Calculated properties

ErHg3(10-10) slab (space group P63/mmc), terminated by 2 Hg, with ErHg beneath by r2SCAN -> outer atoms move out from slab middle (Hg) -0.03 Å
zinc-blende beryllium sulfide (space group F-43m), F_S, growth conditions giving the lowest defect formation energy by r²SCAN with HSE06 band edges (remark: further charges may be stable) -> formation energy with Fermi level at valence band top (charge +1) -0.52 eV, formation energy with Fermi level at valence band top (charge -1) 6.95 eV
Ba2ZrTiO6 (space group Fm-3m), neutral V_Zr, under zirconium-rich conditions by r2SCAN -> defect formation energy 14.2 eV
α-gallium nitride, N_i–N_i complex by r2SCAN -> transition level above valence band (+2/+1) 1.29 eV, transition level above valence band (+1/0) 1.60 eV
CuAu-I-type platinum manganese, dilute-limit Si incorporation by r2SCAN (remark: it replaces Mn) -> heat of solution at saturation 0.95 eV, change of volume -0.6 Å³ per solute atom
YAsS4 (space group P-1) by r²SCAN+rVV10 -> exfoliation energy 14.8 meV/Å², exfoliation energy 53 meV/atom, layer ionisation energy 6.99 eV, layer electron affinity 4.92 eV
Ta2NbW3Mo6 (space group Immm), (011) surface, ending in Mo over W, Mo, Ta, Mo, W, Mo and Ta by r2SCAN -> work function 3.9 eV
CuInSeS (space group Cc), F_Se, growth conditions giving the lowest defect formation energy by r²SCAN with HSE06 band edges -> formation energy with Fermi level in mid gap 0.95 eV
La3ZrSb5(11-20) slab (space group P63/mcm), Sb-terminated, with 2 La beneath by r²SCAN+rVV10 -> work function 3.5 eV
trigonal tellurium, Br_Te by r²SCAN+rVV10 with HSE06 band edges -> transition level above valence band (+1/0) 0.45 eV, transition level below conduction band (+1/0) 0.15 eV, transition level above valence band (0/-1) 0.50 eV, transition level below conduction band (0/-1) 0.10 eV
Cu3Ag (space group P4/mmm), dilute-limit Al incorporation by r2SCAN (remark: it replaces Ag) -> heat of solution at saturation 0.01 eV, change of volume -3.2 Å³ per solute atom
BiIrSe(210) slab (space group P213), terminated by a half-occupied layer of Ir, with Bi2Se2 beneath, from the bulk band edges by r2SCAN -> electron affinity 4.0 eV
Cu2PtCl6 (space group R-3) by HSE06 -> calculated layer band gap 2.07 eV
indium niobate(010) slab (space group C2/m), InNbO4-terminated, with InNbO4 beneath by r2SCAN -> calculated gap at face 3.31 eV
anti-ThCr2Si2-type Gd2BiO2, dilute-limit Co incorporation by r2SCAN (remark: it replaces Bi) -> heat of solution at saturation 1.56 eV, change of volume 2.7 Å³ per solute atom, solute moment 1.9 μB
beta-strontium orthosilicate, Cl_O, on the 4e position, fractional coordinates 0.29, 0.0, 0.57 by DD-RSH-CAM -> transition level above valence band (+1/-1) 6.63 eV, transition level below conduction band (+1/-1) 1.65 eV